Computed values

tetragonal GaCrSbO6 in P4_2nm by r2SCAN+U and HSE06 -> elastic stiffness C11 303 GPa, elastic stiffness C12 193 GPa, elastic stiffness C13 163 GPa, elastic stiffness C33 463 GPa, elastic stiffness C44 72.4 GPa, elastic stiffness C66 220 GPa
Mg3Te2Se in Cc by r2SCAN+rVV10 and r2SCAN -> elastic stiffness C46 -6.0 GPa
monoclinic Sc2Ti4O9 in Cc by r2SCAN+U and HSE06 -> elastic stiffness C11 313 GPa, elastic stiffness C12 155 GPa, elastic stiffness C13 143 GPa, elastic stiffness C22 315 GPa, elastic stiffness C23 137 GPa, elastic stiffness C33 253 GPa
monoclinic ZnFeSnF6 in C2 by r2SCAN+U and HSE06 -> elastic stiffness C11 95.7 GPa, elastic stiffness C12 53.4 GPa, elastic stiffness C13 49.3 GPa, elastic stiffness C22 86.0 GPa, elastic stiffness C23 46.5 GPa, elastic stiffness C33 63.3 GPa
3R-tungsten disulfide in R3m by r2SCAN+rVV10 and r2SCAN -> elastic stiffness C11 257 GPa, elastic stiffness C12 60.2 GPa, elastic stiffness C13 12.8 GPa, elastic stiffness C33 44.2 GPa, elastic stiffness C44 15.0 GPa, elastic stiffness C14 3.6 GPa
tetragonal Ca4BiPO in I4mm by r2SCAN -> elastic stiffness C11 112 GPa, elastic stiffness C12 30.1 GPa, elastic stiffness C13 25.1 GPa, elastic stiffness C33 94.0 GPa, elastic stiffness C44 35.0 GPa, elastic stiffness C66 42.8 GPa
AgIn5Te4Se4 in P-42m by r2SCAN+rVV10 and r2SCAN -> elastic stiffness C11 45.6 GPa, elastic stiffness C12 29.0 GPa, elastic stiffness C13 24.0 GPa, elastic stiffness C33 37.7 GPa, elastic stiffness C44 18.5 GPa, elastic stiffness C66 23.7 GPa
rhombohedral Li2ZrTeO6 in R3 by r2SCAN -> elastic stiffness C11 247 GPa, elastic stiffness C12 49.3 GPa, elastic stiffness C13 92.3 GPa, elastic stiffness C33 257 GPa, elastic stiffness C44 120 GPa, elastic stiffness C14 -28.1 GPa
monoclinic Sr3CaCu2O6 in Cm by r2SCAN and HSE06 -> elastic stiffness C46 9.3 GPa
orthorhombic silicon monotelluride in Cmc2_1 by r2SCAN+rVV10 and r2SCAN -> elastic stiffness C11 113 GPa, elastic stiffness C12 21.0 GPa, elastic stiffness C13 5.0 GPa, elastic stiffness C22 27.3 GPa, elastic stiffness C23 6.4 GPa, elastic stiffness C33 102 GPa
monoclinic CaFe2Si4O12 in C2 by r2SCAN+U and HSE06 -> elastic stiffness C11 208 GPa, elastic stiffness C12 77.7 GPa, elastic stiffness C13 62.7 GPa, elastic stiffness C22 191 GPa, elastic stiffness C23 75.2 GPa, elastic stiffness C33 272 GPa
Cd4BeTe5 in I-4 by r2SCAN+rVV10 and r2SCAN -> elastic stiffness C11 64.0 GPa, elastic stiffness C12 33.6 GPa, elastic stiffness C13 38.8 GPa, elastic stiffness C33 61.7 GPa, elastic stiffness C44 23.4 GPa, elastic stiffness C66 18.9 GPa
quartz-type boron arsenate by r2SCAN -> elastic stiffness C11 144 GPa, elastic stiffness C12 44.2 GPa, elastic stiffness C13 50.6 GPa, elastic stiffness C33 225 GPa, elastic stiffness C44 83.0 GPa, elastic stiffness C14 -1.8 GPa
monoclinic BaBi2Ga2O7 in C2 by r2SCAN -> elastic stiffness C46 0.2 GPa
orthorhombic LiGe2N3 in Cmc2_1 by r2SCAN -> elastic stiffness C44 102 GPa, elastic stiffness C55 80.4 GPa, elastic stiffness C66 82.1 GPa
NiCoP2O7 in C2 by r2SCAN+U and HSE06 -> elastic stiffness C11 249 GPa, elastic stiffness C12 77.2 GPa, elastic stiffness C13 106 GPa, elastic stiffness C22 234 GPa, elastic stiffness C23 133 GPa, elastic stiffness C33 230 GPa